DFT results

At the HISS level, an arsenic vacancy (V_As) in AlAs (total magnetic moment 0 μB for q = +3 and 1 μB for q = +2) (remark: one charge is never the lowest (negative U); such values missed their lab check) shows an emission FWHM at 0 K for electron capture in charge state +3 of 0.17 eV.
At the r2SCAN meta-GGA level, a Ga vacancy near the interface of SiO2 on the polar faces of GaN (0.6 Å into the GaN from interface 1, the Ga face, (0001), of GaN against SiO2, at a site bonded to 3 N + 1 O, Fermi level at the VBM of GaN, against α-Ga) (remark: one site in one model; includes a wider rearrangement of the stack; not checked against measurements) shows a defect formation energy E_f for q = +1 of 3.80 eV and a defect formation energy E_f for q = -2 of 9.73 eV.
According to LC-ωPBE-D3(BJ)/SMD//B3LYP-D4, the aqueous cleavage of the Ge-O bond of GeH2(GeH3)-OH (a cluster model of germanium) by acid hydrolysis with H3O⁺ (1 M etchant, 3 more waters treated explicitly, associative channel) (remark: this method missed its lab check; rough, as its top isn't a saddle) has an activation free energy at 25 °C (largest rise from the reactants or any earlier minimum) of 29.6 kJ/mol and a decadic logarithm of the Eyring–Polanyi rate per bond in s⁻¹ at 25 °C with etchant at 1 mol dm⁻³ of 7.6.
At the harmonic transition-state theory on rev-vdW-DF2 level, the reaction Al(EtCp)I* → AlI* + (EtCp)* on Al/Co-terminated CoAl(110) (remark: this method missed its lab check on barriers; an adsorbate's ring lies on the surface, and has nearly left its metal) shows a log10 k_fwd (s⁻¹) at 200 °C of 7.5, a log10 k_fwd (s⁻¹) at 300 °C of 8.4 and a log10 k_fwd (s⁻¹) at 400 °C of 9.1.
At the rev-vdW-DF2 level, an adlayer of Cp on Al/Cu-terminated η2-CuAl(001) (axes b < c < a) (1.48 nm² surface supercell) shows a φ (coverage 0.7 nm⁻²) of 3.91 eV, a mean Bader partial charge summed over each adsorbate, at 0.7 adsorbates per square nanometer of -0.72 e, a φ (coverage 1.4 nm⁻²) of 3.81 eV, a mean Bader partial charge summed over each adsorbate, at 1.4 adsorbates per square nanometer of -0.75 e, a φ (coverage 2.0 nm⁻²) of 3.86 eV and a mean Bader partial charge summed over each adsorbate, at 2.0 adsorbates per square nanometer of -0.75 e.
According to scalar-relativistic r²SCAN, a pair of neutral Os and Hg atoms in vacuum (lowest state found, a positive value means Hg is the positive end of the dipole) has a net electric dipole at a pair distance of 0.45 Å of 0.28 D, a net electric dipole at a pair distance of 0.5 Å of -1.43 D, a net electric dipole at a pair distance of 0.6 Å of -1.31 D, a net electric dipole at a pair distance of 0.7 Å of -3.25 D, a net electric dipole at a pair distance of 0.8 Å of -1.39 D and a net electric dipole at a pair distance of 0.9 Å of -1.29 D.
According to r²SCAN+rVV10, the band of the bend of OH bonded to Ga and W (mixed with the symmetric Ga-O stretch of OH bonded to Ga and W; the 2nd highest in wavenumber of 3 such; one mode per cell) at the reacting site after the step O-WF5* + H2O → O-WF4(OH)* + HF (earlier: WF6 binds at O-H and loses F as HF) on OH-terminated amorphous InGaZnO4 (6.9 OH nm⁻²) (1.2 nm² supercell) (remark: such values missed their lab check in r2SCAN+rVV10; one small patch, and a learned potential made the glass; the product may have lower forms) has a harmonic wavenumber of 702 cm⁻¹.
According to DFT (PBEsol), Sc on Mg's site next to a vacancy of Mg in MgO (space group Fm-3m) (in the lowest form on its migration path) (remark: not checked against measurements) has a minimum eigenvalue of the elastic dipole tensor P(q = -1), electron chemical potential at the VBM (positive for a defect that expands the host) of 3.8 eV, an intermediate principal double-force moment of the defect (elastic dipole, positive = expansive), charge -1, Fermi level at the top of the valence band of 4.6 eV and an elastic dipole tensor, max. principal value (q = -1, EF at VBM, > 0 for expansion) of 5.2 eV.